Calculated properties

Task: estimate the DFT-HSE06 result for K2ZnO2 (space group Ibam).
Answer: computed min. direct gap 3.71 eV

Task: estimate the DFT-HSE06 result for NaLuTe2 (space group R-3m).
Answer: computed min. direct gap 3.22 eV and computed band-gap energy (incl. SOC) 1.54 eV